According to GGA-PBEsol, the (111) face of cubic Co6BSn2 (Fm-3m) (4.3 Å film) has a specific surface energy of 1.89 J/m2. At the GGA-PBEsol level, the (010) face of monoclinic Ru3Pt2Ag (Cm) (6.8 Å film) shows a specific surface energy of 2.52 J/m2. At the OFR2 level, the (010) face of triclinic ZrTiSi4 (P-1) (10.0 Å film) (remark: doubtful: it includes the strain energy of another functional's geometry) shows a specific surface energy of 1.73 J/m2. According to GGA-PBEsol, the (100) face of tetragonal Ti8Si (I4/mmm) (17.2 Å film) has a specific surface energy of 2.15 J/m2. According to r2SCAN+rVV10, the (11-20) face of rhombohedral Y2TeS (R3m) (5.9 Å film) has a specific surface energy of 1.14 J/m2. At the vdW-DF-C09 level, the (010) face of triclinic LiC2HO2 (P-1) (9.4 Å film) shows a specific surface energy of 0.49 J/m2. At the PET-OMat-S (machine-learned potential) level, the (11-20) face of trigonal PbSn2Se2Te (P3m1) (4.3 Å film) shows a specific surface energy of 0.14 J/m2. At the MACE-MPA-0 (machine-learned potential) level, the (001) face of monoclinic V2W5 (C2/m) (6.9 Å film) shows a specific surface energy of 3.81 J/m2. According to PET-OMat-S (machine-learned potential), the (11-20) face of rhombohedral CuHfNS (R-3m) (9.0 Å film) has a specific surface energy of 0.90 J/m2. At the HSE level, the (11-20) surface of WC-type HfS (P-6m2) (11.7 Å film) (remark: doubtful: it includes the strain energy of another functional's geometry) shows a specific surface energy of 2.09 J/m2. At the GGA-PBEsol level, the (001) face of monoclinic Pd8Au3 (C2/m) (9.7 Å film) shows a specific surface energy of 1.81 J/m2. According to HSE, the (110) face of tetragonal Hg2STe (I-42d) (8.8 Å film) (remark: doubtful: it includes the strain energy of another functional's geometry) has a specific surface energy of 0.12 J/m2. At the GGA-PBEsol level, the (101) face of tetragonal CeRuAsO (P4/nmm) (7.2 Å film) shows a specific surface energy of 1.64 J/m2. According to r²SCAN, the (100) face of tetragonal U2Fe2Sn (P4/mbm) (10.8 Å film) (remark: doubtful: it includes the strain energy of another functional's geometry) has a specific surface energy of 1.74 J/m2. According to HSE, the (11-20) surface of CaPtAs (P-6m2) (8.4 Å film) (remark: doubtful: it includes the strain energy of another functional's geometry) has a specific surface energy of 1.06 J/m2. At the MS1 level, the (100) face of orthorhombic rubidium iodate (RbIO3) (Pmn21) (12.6 Å film) (remark: doubtful: it includes the strain energy of another functional's geometry) shows a specific surface energy of 0.18 J/m2.